DFT (r2SCAN) predicts that Zr2Au3 (space group I4/mmm, No. 139) has a principal EFG component V_zz at the Zr site of -0.27 ×10²¹ V/m². DFT (r2SCAN) gives Ti2Ir2Cu2GaAl (space group P-4m2, No. 115) a principal EFG component V_zz at the Ir site of -0.26 ×10²¹ V/m², a quadrupole asymmetry parameter for iridium of 0.12, a magnitude of C_Q(Ir) of 5.16 MHz, a highest NQR transition frequency for Ir of 2.58 MHz and a quadrupole asymmetry parameter for copper of 0.17. r2SCAN+rVV10 gives AuSbPo (space group C2/c, No. 15) a principal EFG component V_zz at the Au site of 22.0 ×10²¹ V/m², a quadrupole asymmetry parameter for gold of 0.62, a magnitude of C_Q(Au) of 291 MHz and a highest NQR transition frequency for Au of 154 MHz. r2SCAN+rVV10 predicts that CsAuS3 (space group C2/c, No. 15) has a principal EFG component V_zz at the Au site of -56.0 ×10²¹ V/m² and a quadrupole asymmetry parameter for gold of 0.15. DFT (r2SCAN) gives Y4Pt3 (space group R-3) a principal EFG component V_zz at the Pt site of 21.2 ×10²¹ V/m² and a quadrupole asymmetry parameter for platinum of 0.97. DFT (r2SCAN) predicts that KHgAlF6 (space group P-31c) has a principal EFG component V_zz at the Hg site of 17.6 ×10²¹ V/m² and a quadrupole asymmetry parameter for mercury of 0.00. DFT (r2SCAN) predicts that Ta4AuSiC2 (space group P-6m2, No. 187) has a principal EFG component V_zz at the Au site of -42.9 ×10²¹ V/m², a quadrupole asymmetry parameter for gold of 0.00, a magnitude of C_Q(Au) of 567 MHz and a highest NQR transition frequency for Au of 284 MHz. DFT (r2SCAN) predicts that La4PdAgAu2 (space group R-3m, No. 166) has a principal EFG component V_zz at the Au site of 1.41 ×10²¹ V/m², a quadrupole asymmetry parameter for gold of 0.00, a magnitude of C_Q(Au) of 18.7 MHz and a highest NQR transition frequency for Au of 9.33 MHz. DFT (r2SCAN) predicts that WRuIr2 (space group Cmcm, No. 63) has a principal EFG component V_zz at the Ir site of -8.25 ×10²¹ V/m², a quadrupole asymmetry parameter for iridium of 0.32, a magnitude of C_Q(Ir) of 163 MHz and a highest NQR transition frequency for Ir of 82.8 MHz. r2SCAN+rVV10 predicts that Fr2AuI5 (space group I4mm, No. 107) has a principal EFG component V_zz at the Au site of 4.97 ×10²¹ V/m², a quadrupole asymmetry parameter for gold of 0.00, a magnitude of C_Q(Au) of 65.8 MHz and a highest NQR transition frequency for Au of 32.9 MHz. DFT (r2SCAN) predicts that Pd2AuTe3 (space group P-3m1) has a principal EFG component V_zz at the Au site of -4.88 ×10²¹ V/m², a quadrupole asymmetry parameter for gold of 0.00, a magnitude of C_Q(Au) of 64.5 MHz and a highest NQR transition frequency for Au of 32.3 MHz. r2SCAN+rVV10 predicts that CeHgI6 (space group P-31m) has a principal EFG component V_zz at the Hg site of -2.84 ×10²¹ V/m², a quadrupole asymmetry parameter for mercury of 0.00, a magnitude of C_Q(Hg) of 26.6 MHz and a highest NQR transition frequency for Hg of 13.3 MHz. r2SCAN+rVV10 gives ZnIrCl6 (space group C2, No. 5) a principal EFG component V_zz at the Ir site of 4.18 ×10²¹ V/m² and a quadrupole asymmetry parameter for iridium of 0.01. r2SCAN+rVV10 gives Ba4ZnIn (space group P4/mmm) a principal EFG component V_zz at the Zn site of 0.72 ×10²¹ V/m², a magnitude of C_Q(Zn) of 2.13 MHz and a highest NQR transition frequency for Zn of 0.640 MHz. DFT (r2SCAN) gives La6NiIr2 (space group P21/c) a principal EFG component V_zz at the Ir site of -25.5 ×10²¹ V/m² and a quadrupole asymmetry parameter for iridium of 0.12. r2SCAN+rVV10 predicts that β-Cu2HgI4 (space group I-42m, No. 121) has a principal EFG component V_zz at the Hg site of -0.87 ×10²¹ V/m² and a quadrupole asymmetry parameter for mercury of 0.00. DFT (r2SCAN) gives CrNiPdPt (space group I-4m2, No. 119) a principal EFG component V_zz at the Pt site of 5.21 ×10²¹ V/m² and a quadrupole asymmetry parameter for platinum of 0.54. DFT (r2SCAN) gives BaPt2 (space group P6/mmm, No. 191) a principal EFG component V_zz at the Pt site of 8.12 ×10²¹ V/m² and a quadrupole asymmetry parameter for platinum of 0.00. DFT (r2SCAN) predicts that Sc2Pt2Ga (space group Immm, No. 71) has a principal EFG component V_zz at the Pt site of 32.3 ×10²¹ V/m² and a quadrupole asymmetry parameter for platinum of 0.27. DFT (r2SCAN) gives Ag3AuZn2 (space group C2/m) a principal EFG component V_zz at the Au site of 7.38 ×10²¹ V/m², a quadrupole asymmetry parameter for gold of 0.40, a magnitude of C_Q(Au) of 97.7 MHz and a highest NQR transition frequency for Au of 50.1 MHz. DFT (r2SCAN) predicts that Y6Au2C (space group P21/c, No. 14) has a principal EFG component V_zz at the Au site of 8.58 ×10²¹ V/m², a quadrupole asymmetry parameter for gold of 0.42, a magnitude of C_Q(Au) of 114 MHz and a highest NQR transition frequency for Au of 58.4 MHz. DFT (r2SCAN) gives Pd7Au2 (space group P-31m) a principal EFG component V_zz at the Au site of 1.38 ×10²¹ V/m², a quadrupole asymmetry parameter for gold of 0.00, a magnitude of C_Q(Au) of 18.3 MHz and a highest NQR transition frequency for Au of 9.15 MHz. DFT (r2SCAN) predicts that Y2Ru3Pt (space group R-3m, No. 166) has a principal EFG component V_zz at the Pt site of -25.0 ×10²¹ V/m² and a quadrupole asymmetry parameter for platinum of 0.00. DFT (r2SCAN) predicts that Cu2Au2Bi (space group P4/mbm) has a principal EFG component V_zz at the Au site of 13.5 ×10²¹ V/m² and a quadrupole asymmetry parameter for gold of 0.01.